Computed values

formula  symmetry  functional  polycrystalline shear wave velocity [km s⁻¹]  Debye temperature derived from elastic moduli [K]
B3AlN4  #38  DFT (PBEsol)  7.928  1364